Q: What does DFT-PBEsol give for the band of the symmetric B-H stretch of BH3 bonded to Si (one mode per cell) at the reacting site after the step B2H6(g) → BH3* + BH3(g) (at an adatom and the nearest rest atom (bare Si and bare Si)) on clean Si(111)-2×2 with adatoms (lateral cell size 1.5 nm²) (remark: not checked against measurements; the product may have lower forms)?
A: The infrared intensity (per cell, field normal to the surface) is 12 km/mol.